Calculated properties

- rutile titanium dioxide: r²SCAN+rVV10 B_0 241 GPa; vs lab value: bulk modulus 222 GPa (rutile, isothermal, K' fixed at 4, high-pressure compression)
- Mg3SnTe2I4 (R-3m): r²SCAN+rVV10 B_0 23 GPa